DFT results

formula, symmetry, system, functional, result
CsKLi2ZrSe4, P2, -2% uniaxial strain along [100], PBEsol, "energy relative to the unstrained cell 1.152 meV/atom; uniaxial stress, positive in tension -0.629 GPa"
ZrCu2Na2O4, C2/m, -, PBEsol, calculated band gap 1.94 eV
InFeF6, P-1, "-1.5% uniaxial strain along [11-20], other dimensions held", HSE06, net moment 0.00 μB per atom
Ba3PtN, Pm-3m, -, r2SCAN, volume 31.0 Å³ per atom